Hf2MnCo3 intermetallic (space group P63/mmc, #194); PBEsol+DMFT (remark: not the ground state); maximum long-time d-shell magnetic moment in the paramagnetic phase: 1.782 Bohr magnetons; max. instantaneous d moment: 2.613 Bohr magnetons; quasiparticle mass enhancement factor m*/m_b: 2.552
VMnIrRh (space group Pmmm), +3% biaxial strain in the (001) plane; optB88-vdW (remark: doubtful); magnetic moment per atom: 0.38 μB per atom
uranium rhenium oxide U3ReO12 (space group Im-3m, #229); GGA-PBEsol; atomic volume: 16.6 Å^3/atom
silver fluoride AgF2 (space group Cmce, #64); rMGGAC (remark: doubtful: a missing or small moment may come from starting with too little spin, or none); density of states within about 0.2 eV of the Fermi energy: 0.553 states/eV per atom
VPtGa intermetallic (space group Cmcm, #63); HSE12s; density of states within about 0.4 eV of the Fermi energy: 0.261 states/eV per atom; maximum local spin moment: 2.312 Bohr magnetons
Rb2CuCl3 (space group I4/mmm); GGA-PBEsol; average electron effective mass: 0.43 mₑ
MoPd intermetallic (space group R-3m, #166); GGA-PBEsol; formation energy per atom: 0.07 eV per atom
CsPo (space group Pbam, #55); HSE; calculated lowest direct bandgap: 1.431 eV
scandium cobalt iridium boride Sc2Co3Ir3B4 (space group P6/mmm, #191), under +2.25% shear between [1-100] and [0001]; r²SCAN; density of states within about 0.4 eV of the Fermi energy: 0.401 states/eV per atom; spin polarization ratio near the Fermi energy: 19.78 %; maximum local spin moment: 0.731 Bohr magnetons; E(ε) − E(0): 2.546 meV per atom; shear stress τ: 3.096 GPa
bismuth vanadium selenide BiVSe4 (space group C2/m, #12); PBEsol+DMFT; maximum long-time d-shell magnetic moment in the paramagnetic phase: 0.706 Bohr magnetons; max. instantaneous d moment: 1.947 Bohr magnetons; quasiparticle mass enhancement factor m*/m_b: 1.407
HfCo4Zn2Ge (space group P4/mmm), on the lattice of HfRu4Zn2Ge; MACE-MPA-0 (machine-learned potential); bulk modulus: 75 GPa
nickel copper oxide NiCuO6 (space group R-3, #148); RPA@r²SCAN; formation energy per atom: 0.32 eV per atom
zirconium vanadium cobalt germanide ZrV3Co4Ge4 (space group Pm, #6); r²SCAN; density of states within about 0.4 eV of the Fermi energy: 0.773 states/eV per atom
scandium silver copper fluoride ScAgCu2F8 (space group I-4, #82), biaxially strained by +3.6% in the (001) plane, cell otherwise fixed; PBE0; calculated E_gap: 4.04 eV
silver fluoride AgF, free-standing 2D crystal, in-plane ε_xx = ε_yy = -1%; DFT-LDA; calculated E_gap: 0.00 eV
AgAu2Pb intermetallic (space group Cmc21, #36); WC; atomic volume: 19.9 Å^3/atom
CaAgTeBr (space group R-3m, #166); rMS-RPBEl (remark: doubtful: it includes the strain energy of another functional's geometry); formation energy per atom: -1.20 eV per atom
iron germanide FeGe2 (space group P4/mmm, #123), spin polarization neglected; AM05; density of states within about 0.4 eV of the Fermi energy: 0.586 states/eV per atom
barium osmium nitride Ba2OsN2 (space group I4/mmm, #139); GGA-PBEsol; bulk modulus: 65 GPa
MoPtSi (space group Cmmm); SevenNet-l3i5 (machine-learned potential) (remark: doubtful: it relaxed to a cell whose proportions differ from the given one's by over 8%); softest optical mode frequency at q = 0 (negative if unstable): 41.07 cm^-1
Hf4VSSe9 (space group P3m1, #156), with the lattice vectors of Hf4ZrSSe9; r²SCAN+D3(BJ); average nearest-neighbor distance: 2.632 angstrom; average distance from the V site to its 6 nearest neighbors: 2.520 angstrom
Pb2Zn4SSe5 (space group P3m1); SOGGA11; directionally averaged hole effective mass (harmonic mean): 1.804 mₑ
rubidium calcium lead bromide Rb2CaPbBr6 (space group Fm-3m, #225); r²SCAN; average electron effective mass: 0.46 mₑ
MgNbRh2 intermetallic (space group Fm-3m, #225); HSE; density of states within about 0.2 eV of the Fermi energy: 0.592 states/eV per atom; avg. Fermi velocity v_F: 3.742 10⁵ m/s; elastic constant C11: 148.1 GPa; elastic constant C12: 222.5 GPa; elastic constant C44: 80.37 GPa